At the DFT-PBEsol level, a neutral Mn-on-Au antisite (14-fold site) in Mn2Au3 intermetallic (space group Fmmm) (supercell size: 30 atoms, chemical potential limit: Mn-rich) shows a formation energy E_f of 0.9 eV.

According to HSE06+D3(BJ), a neutral S vacancy (site 2 of 2) in In5GaSe4S2 (space group P3m1) (36-atom cell, from the pure elements) (remark: doubtful: it includes the strain energy of another functional's geometry) has a formation energy E_f of 3.1 eV.

At the r2SCAN+SOC level, a neutral H interstitial defect in Hf6ZrN7 (hafnium zirconium nitride) (space group C2/m) (supercell size: 42 atoms, reference: pure elements) (remark: doubtful: it includes the strain energy of another functional's geometry) shows a formation energy E_f of 1.3 eV.

At the rVV10 level, a neutral Se vacancy (site 1 of 3) in ordered InSe0.75S0.25 (space group Pm) (supercell size: 32 atoms, reference: pure elements) shows a formation energy E_f of 2.0 eV.

At the DFT-r2SCAN level, a neutral Ge vacancy in Ba2GeTe5 (space group Cm) (32-atom cell, from the pure elements) (remark: doubtful: it includes the strain energy of another functional's geometry) shows a formation energy E_f of 0.4 eV.

According to DFT-PBEsol, a neutral O vacancy in SrW4O12 (strontium tungsten oxide) (space group Im-3m) (supercell size: 34 atoms, reference: pure elements) has a formation energy E_f of 5.5 eV.

At the DFT-PBEsol level, a neutral Sc vacancy (site 2 of 2) in Sc4GeC2Bi (space group P-6m2) (supercell size: 32 atoms, reference: pure elements) shows a formation energy E_f of 5.5 eV.

According to DFT-r2SCAN, a neutral Zn-on-Pt antisite in Y2PtZn5 (space group P21/m) (32-atom cell, from the pure elements) has a formation energy E_f of 1.5 eV.